La4NbSe2S [No. 69], using the La4SbSe2S cell parameters; DFT (PBEsol); density of states within about 0.4 eV of the Fermi level 1.020 states/eV per atom
TaW3S4Te4 [No. 6]; optPBE-vdW; density of states within about 0.4 eV of the Fermi level 0.296 states/eV per atom
AuIn2 [No. 62], biaxially strained by +0.8% in the (100) plane; DFT (PBEsol); density of states within about 0.4 eV of the Fermi level 0.387 states/eV per atom; energy relative to the unstrained cell 0.793 meV/atom; mean in-plane stress, positive in tension 0.622 GPa
SrY2S3 [No. 164], P3m1 configuration, 33% heteroatomic pairs; WC (remark: doubtful: a label or description may not fit the structure that was computed); density of states within about 0.4 eV of the Fermi level 0.359 states/eV per atom
V2W4C3N3 [No. 156], using the Nb2W4C3N3 cell parameters; DFT (r2SCAN); density of states within about 0.4 eV of the Fermi level 0.310 states/eV per atom; shear modulus (Hill average) 199.5 GPa; Young's modulus (Hill average) 476.8 GPa; elastic constant C11 541.0 GPa; elastic constant C12 124.8 GPa; elastic constant C13 91.02 GPa
NbMnAl [P63/mmc], spins ferromagnetic; DFT (r2SCAN); density of states within about 0.4 eV of the Fermi level 0.549 states/eV per atom; spin polarisation near the Fermi level 7.93 %; largest spin moment on one atom 3.457 μB
V3MoC4 [P4/mmm]; hybrid DFT (HSE06); density of states within about 0.4 eV of the Fermi level 0.428 states/eV per atom
ZnWSe4 [No. 30]; DFT (PBEsol); density of states within about 0.4 eV of the Fermi level 0.426 states/eV per atom; energy relative to the P2/c order -3.363 meV/atom
Ta2Sn3S6Se4 [No. 156]; DFT (PBEsol); density of states within about 0.4 eV of the Fermi level 0.280 states/eV per atom
HfPtVS6 [P312]; r2SCAN+D3(BJ) (remark: doubtful: the average over energy may be far from the value at the Fermi level itself, and can even change the other way); density of states within about 0.4 eV of the Fermi level 0.311 states/eV per atom
Y2Cu4As5 [No. 139], [110] axis strained uniaxially by -0.8%; hybrid DFT (HSE06); density of states within about 0.4 eV of the Fermi level 0.245 states/eV per atom; energy relative to the unstrained cell 0.469 meV/atom; uniaxial stress, positive in tension -1.014 GPa
ordered ZrCuSi0.75Ge0.25 [No. 6]; hybrid DFT (HSE06); density of states within about 0.4 eV of the Fermi level 0.329 states/eV per atom
CoNi3Si8 [No. 65]; LAK; density of states within about 0.4 eV of the Fermi level 0.152 states/eV per atom
Ti3Rh6SnPb2 [No. 71]; vdW-DF3-opt1; density of states within about 0.4 eV of the Fermi level 0.623 states/eV per atom
Ta2NbWSe8 [Pmm2], +1.5% biaxial strain in the (010) plane; DFT (LDA); density of states within about 0.4 eV of the Fermi level 0.603 states/eV per atom
Fe4Ga5Si3 [No. 5]; DFT (r2SCAN) (remark: doubtful: the average over energy may be far from the value at the Fermi level itself, and can even change the other way); density of states within about 0.4 eV of the Fermi level 0.475 states/eV per atom